Compound  Symmetry  System  Method  Result
beta-SrCN2(11-20) surface  R-3m  slab thickness = 5.9 Å  CHGNet 0.3.0 (machine-learned potential)  surface energy σ 0.42 J/m2
Sr2CaNAs  Imma  P substituting for As, 1 in 8  LDA  substitutional energy 0.28 eV